Simulation summary

1. orthorhombic Ba3Mg4In4 (Immm, orthorhombic): r2SCAN meta-GGA ΔHf -0.40 eV atom⁻¹
2. orthorhombic Ti3MoRu (Cmcm, orthorhombic): r2SCAN meta-GGA ΔHf -0.35 eV atom⁻¹
3. monoclinic CaBeOsO5 (C2/c, monoclinic): r2SCAN meta-GGA ΔHf -2.13 eV atom⁻¹
4. tetragonal Sc12HfIn3 (P4/mmm, tetragonal): r2SCAN meta-GGA ΔHf -0.24 eV atom⁻¹
5. K3NiNp2O9 (P-3m1): r²SCAN+U ΔHf -2.51 eV atom⁻¹
6. TiNb5Rh6 (Immm): r2SCAN meta-GGA ΔHf -0.54 eV atom⁻¹
7. monoclinic K3Cu3Ta2Se8 (C2/c, monoclinic): r²SCAN+rVV10 ΔHf -0.96 eV atom⁻¹
8. orthorhombic FePd2Te2 (Ibam, orthorhombic): r2SCAN meta-GGA ΔHf -0.23 eV atom⁻¹
9. orthorhombic Li2Ca3N6 (Pmma, orthorhombic): r2SCAN meta-GGA ΔHf -0.56 eV atom⁻¹
10. triclinic Li2CuHgCl6 (P1, triclinic): r2SCAN meta-GGA ΔHf -1.25 eV atom⁻¹
11. monoclinic Sc3Zn7Ga4 (C2/m, monoclinic): r2SCAN meta-GGA ΔHf -0.41 eV atom⁻¹
12. orthorhombic Ba3Zn2Ga3 (Cmcm, orthorhombic): r2SCAN meta-GGA ΔHf -0.38 eV atom⁻¹
13. tetragonal Zr5AuIn4 (P4/mmm, tetragonal): r2SCAN meta-GGA ΔHf -0.46 eV atom⁻¹
14. tetragonal Ta2RhPd (I4/mmm, tetragonal): r2SCAN meta-GGA ΔHf -0.39 eV atom⁻¹
15. tetragonal Ni6Cu2Ga (P42/mnm, tetragonal): r2SCAN meta-GGA ΔHf -0.07 eV atom⁻¹
16. K2PtRh2O6 (C2/m): r2SCAN meta-GGA ΔHf -1.18 eV atom⁻¹
17. monoclinic Ba4BiIr3O12 (C2/m, monoclinic): r2SCAN meta-GGA ΔHf -1.87 eV atom⁻¹
18. trigonal SrMnSbO6 (P312, trigonal): r²SCAN+U ΔHf -1.98 eV atom⁻¹
19. tetragonal MgPd7As2 (I4/mmm, tetragonal): r2SCAN meta-GGA ΔHf -0.47 eV atom⁻¹
20. triclinic Rb2PuI4Cl2 (P-1, triclinic): r²SCAN+rVV10 ΔHf -1.70 eV atom⁻¹
21. cubic LiLaTl2 (Fm-3m, cubic): r2SCAN meta-GGA ΔHf -0.44 eV atom⁻¹
22. orthorhombic Cs2ScGaSe4 (Fddd, orthorhombic): r²SCAN+rVV10 ΔHf -1.45 eV atom⁻¹
23. hexagonal Zr3Ti4 (P63/m, hexagonal): r2SCAN meta-GGA ΔHf 0.05 eV atom⁻¹
24. tetragonal SrPdIn5 (P4/mmm, tetragonal): r2SCAN meta-GGA ΔHf -0.45 eV atom⁻¹